Crystal; Space group; System; Theory; Remark; Result
Ge₂Si₃; C2/m, No. 12; (001) facet, film thickness: 5.4 Å, termination: H; GGA-PBEsol; -; CBM depth below vacuum 3.12 eV
Si₂GeN₄; P2₁/m, No. 11; -; rVV10; doubtful: it includes the strain energy of another functional's geometry; enthalpy of formation -0.75 eV per atom